RPBE gives an N dangling bond (backed by three Ga) near the interface of Si3N4 on the polar faces of GaN (0.8 Å into the GaN from interface 2, the N face, (000-1), of GaN against Si3N4, total charge 0, reaction: N-H + H′2 → N-H′ + HH′) (remark: one path at one site in one model; an end point may not be fully relaxed; not checked against measurements) an energy of the final state with respect to the neutral passivated site alone and a free H₂ molecule of 0.83 eV.
r2SCAN+rVV10 gives an N dangling bond (backed by two Ga and one Al) near the interface of Si₃N₄ on the polar faces of Al₀.₂₅Ga₀.₇₅N (1.0 Å into the Al0.25Ga0.75N from interface 2, the N face, (000-1), of Al0.25Ga0.75N against Si3N4, total charge 0, reaction: N-H + H′2 → N-H′ + HH′) (remark: one path at one site in one model; an end point may not be fully relaxed; the path dips below its end; not checked against measurements) an energy of the final state with respect to the neutral passivated site alone and a free H₂ molecule of 0.72 eV.
DFT (r2SCAN) predicts that near-interface trivalent germanium (two Ge back bonds, one O back bond), GeO₂ on Ge(001) (0.9 Å into the Ge from interface 1, total charge 0, reaction: Ge-H + H′2 → Ge-H′ + HH′) (remark: one path at one site in one model; an end point may not be fully relaxed; the path dips below its end; not checked against measurements) has an energy of the final state with respect to the neutral passivated site alone and a free H₂ molecule of 0.17 eV.